[r²SCAN] LiCe2ScS5 (space group No. 36): m_e* = 0.73 mₑ
[r²SCAN] Ra2PuTiO6 (space group No. 225): m_e* = 42.00 mₑ
[r2SCAN+U+rVV10] CuMn5O12 (space group No. 12): m_e* = 5.30 mₑ
[r2SCAN+rVV10] RbAs2S4 (space group No. 2): m_e* = 0.87 mₑ